Computed values

Q: What does HSE06+D3 give for Sr2TeI2 (P-3m1) (remark: without LO-TO splitting)?
A: The maximum zone-center phonon frequency (no LO-TO splitting) is 151 cm^-1.

Task: estimate the DFT (r2SCAN) result for HfTe4 (P4/mcc).
Answer: mean atomic volume 32.2 Å³ per atom

Task: estimate the GFN1-xTB (tight binding) result for δ′-Ti2N (I4_1/amd) (ε_biax = -2% in the (100) plane) (remark: without LO-TO splitting).
Answer: maximum zone-center phonon frequency (no LO-TO splitting) 366 cm^-1

Task: estimate the SCAN+rVV10 result for NdHI2 (P6_3/mmc).
Answer: direction-averaged hole mass mh (harmonic mean) 2.129 m0 and maximum spin magnetic moment on a single atom 2.710 μB

Q: What does DFT-LDA give for Al2Se2Te (Immm) (remark: doubtful)?
A: The DOS within ~0.2 eV of EF is 0.246 states/eV per atom.

Task: estimate the SevenNet-l3i5 (machine-learned potential) result for VPbO2 (R-3m) (uniaxial strain ε = +2% along [11-20]) (remark: without LO-TO splitting).
Answer: maximum zone-center phonon frequency (no LO-TO splitting) 478 cm^-1

Task: estimate the GW (G0W0@r²SCAN) result for NaLiAg2HfS4 (P-42m) (ε_biax = -2% in the (001) plane).
Answer: calculated minimum direct band gap 3.811 eV

Q: What does hybrid DFT (HSE06) give for Ruddlesden-Popper Ba2SnO4 (I4/mmm) (uniaxial strain ε = -0.5% along [001])?
A: The calculated bandgap is 4.45 eV.

Q: What does PET-OMAD-S (machine-learned potential) give for ZrV2CuN (P4/mmm)?
A: The single-crystal elastic constant C44 is 43.59 GPa, the Hill-averaged Poisson ratio is 0.337, the aggregate compressional wave velocity VP is 6.377 km/s, the isotropic aggregate VS is 3.163 km/s and the elastic Debye temperature θD is 448.3 K.

Q: What does DFT (PBEsol) give for SbPO4 (Cmcm)?
A: The average electron effective mass is 0.68 m0.

Task: estimate the DFT (r2SCAN) result for CuSn2 (Fm-3m) (with the lattice vectors of IrSn2) (remark: doubtful).
Answer: DOS within ~0.2 eV of EF 0.456 states/eV per atom and average band velocity magnitude at EF 11.29 10⁵ m/s

Q: What does DFT-LDA give for PbSnSeTe (Amm2) (+2% biaxial strain in the (010) plane)?
A: The mean atomic volume is 28.6 Å³ per atom.

Q: What does LDA (VWN) give for LaPd4Au (Cmmm)?
A: The DOS within ~0.2 eV of EF is 0.561 states/eV per atom.

Task: estimate the DFT (PBEsol) result for Na2BaP2 (I4/mmm).
Answer: lowest optical phonon frequency at Γ (imaginary shown as negative) 89.94 cm^-1

Q: What does HSE06+D3(BJ) give for SiS2F5 (C2/m)?
A: The formation energy per atom is -2.14 eV per atom.

Task: estimate the DFT (PBEsol) result for ordered InP0.25Sb0.75 (R3m) (ε_biax = -3% in the (0001) plane).
Answer: mean atomic volume 30.9 Å³ per atom